Calculated properties

amorphous AlTiNbOx (Al:Ti:Nb = 39:36:25) was studied in r2SCAN with HSE06's shift (remark: a learned potential made the glass), where its calculated band gap energy by the Tauc method equals 4.15 eV and its n at 633 nm equals 2.119. Within r2SCAN with HSE06's shift, amorphous Ge–As–Se (23 at.% Ge, 19 at.% As and 58 at.% Se) (remark: a learned potential made the glass; this method failed a lab check: Tauc gap, between like materials) is found to have a calculated band gap energy by the Tauc method of 1.46 eV. amorphous Hf52Sr19Si18Zr11 oxide was studied in r2SCAN with HSE06's shift (remark: a learned potential made the glass), where its calculated band gap energy by the Tauc method equals 5.60 eV and its n at 633 nm equals 1.898. amorphous Si-Ca-O-N (cation ratio Si:Ca = 91:9, N/(N+O) = 0.12) was studied in r2SCAN with HSE06's shift (remark: a learned potential made the glass), where its calculated band gap energy by the Tauc method equals 6.18 eV and its n at 633 nm equals 1.569. Within r2SCAN with HSE06's shift, amorphous Sn49In35Ge16 oxide (remark: a learned potential made the glass) is found to have a calculated band gap energy by the Tauc method of 2.36 eV and a n at 633 nm of 2.055. Within r2SCAN with HSE06's shift, amorphous Ge–Te–S (15 at.% Ge, 55 at.% Te and 30 at.% S) (remark: a learned potential made the glass; this method failed a lab check: Tauc gap, between like materials) is found to have a calculated band gap energy by the Tauc method of 0.802 eV. amorphous YScZrHfOx (Y:Sc:Zr:Hf = 63:21:9:7) was studied in r2SCAN with HSE06's shift (remark: a learned potential made the glass), where its calculated band gap energy by the Tauc method equals 5.41 eV and its n at 633 nm equals 2.028. amorphous Sn-In-Zn-O (cation ratio Sn:In:Zn = 52:38:10) was studied in r2SCAN with HSE06's shift (remark: a learned potential made the glass), where its calculated band gap energy by the Tauc method equals 2.09 eV and its n at 633 nm equals 2.098.